Crystal, Functional, Remark, Bond dissociation energy D_0 [eV]
the gas-phase dissociation Se(NH2)(NEt2) → Se(NEt2) + NH2, ωB97M-V//ωB97X-D3(BJ), not checked against measurements, 2.19
the gas-phase dissociation SeCl(OtBu) → Se(OtBu) + Cl, ωB97M-V//ωB97X-D3(BJ), not checked against measurements, 2.63
reaction Si(NCO)₄(g) → Si(NCO)₃(g) + NCO(g), CCSD(T)//ωB97X-D3(BJ), not checked against measurements, 5.38
gas-phase dissociation BPhCl2 → BPhCl + Cl, PBE0-D3(BJ)//ωB97X-D3(BJ), not checked against measurements, 5.17
gas-phase dissociation SbH2(NHtBu) → SbH2 + NHtBu, PBE0-D3(BJ)//ωB97X-D3(BJ), not checked against measurements, 2.25
gas-phase dissociation Ti(vinyl)(NMe2)3 → Ti(NMe2)3 + C2H3, r2SCAN-D4//ωB97X-D3(BJ), not checked against measurements, 3.10
gas-phase dissociation NbCl5(SMe2) → NbCl5 + Me2S, B2GP-PLYP-D3(BJ)//ωB97X-D3(BJ), not checked against measurements, 0.99
gas-phase dissociation Co(EtCp)F → CoF + EtCp, ωB97M-V//ωB97X-D3(BJ), not checked against measurements; a ground state's spin is unsure; spin-contaminated, 3.48